When Mg₃Au (P6₃/mmc, no. 194) is calculated with DFT (r2SCAN), the density is 5.59 g/cm³, the energy above competing phases is 19 meV/atom, the cohesive energy is 2.55 eV/atom and the states at Fermi level is 0.27 per eV per atom.
When AgBiW₂O₈ (C2/m, no. 12) is calculated with DFT (r2SCAN), the density is 8.39 g/cm³, the energy above competing phases is -5 meV/atom and the cohesive energy is 5.54 eV/atom.
We ran DFT (r2SCAN) on Fe₅Ir₄ (R-3m, no. 166) and found that its density is 14.65 g/cm³, its energy above competing phases is 124 meV/atom, its cohesive energy is 5.83 eV/atom and its states at Fermi level is 0.81 per eV per atom.
We ran DFT (r2SCAN) on Al₂₈C₂₁F (R3, no. 146) (nonmagnetic calculation) and found that its density is 3.00 g/cm³, its cohesive energy is 5.47 eV/atom and its states at Fermi level is 0.153 per eV per atom.
We ran DFT (r2SCAN) on Hf₃CN₂ (Immm, no. 71) and found that its density is 13.38 g/cm³, its energy above competing phases is 2 meV/atom, its cohesive energy is 7.73 eV/atom and its states at Fermi level is 0.25 per eV per atom.
When FeCoSi (P-3m1, no. 164) is calculated with DFT (r2SCAN), the density is 7.42 g/cm³, the energy above competing phases is 38 meV/atom, the cohesive energy is 5.03 eV/atom and the states at Fermi level is 0.21 per eV per atom.
When ZnBeSi2N4 (Pc) is calculated with r2SCAN+rVV10, the density is 4.19 g/cm³, the energy above competing phases is 30 meV/atom and the cohesive energy is 5.51 eV/atom.
When ScZr3N4 (Cmmm) is calculated with DFT (r2SCAN), the density is 6.55 g/cm³, the energy above competing phases is 8 meV/atom, the cohesive energy is 7.05 eV/atom and the states at Fermi level is 0.28 per eV per atom.